First-principles data

[r2SCAN on r2SCAN+rVV10 geometries] free-standing (111) slab of polar orthorhombic (Pca21) Hf0.5Zr0.5O2 with 5 cation layers, polarization along c, alternating Hf and Zr planes, 4 O replaced by NH per 45 Å² cell on each surface (remark: not checked against measurements; sensitive to the arrangement of H): E_vac(P+ face) − E_vac(P− face) = -1.32 eV
[LDA on r2SCAN+rVV10 geometries] free-standing (011) slab of polar orthorhombic (Pca21) ZrO2 with 6 cation layers, polarization along c, per 38 Å² cell: 3 H2O on each side, 1 H⁺ removed from the positive side and added to the negative side (remark: not checked against measurements; some molecules are loosely bound and turn easily; sensitive to the arrangement of H): E_vac(P+ face) − E_vac(P− face) = -0.82 eV